Simulation summary

Formula	Symmetry	Functional	Result
AcN	P6$_3$mc, hexagonal	hybrid DFT (HSE06)	calculated E$_g$ (direct) 1.57 eV; density ρ 8.10 g/cm^3
K2AgNbO4	Amm2	hybrid DFT (HSE06)	calculated E$_g$ (direct) 3.49 eV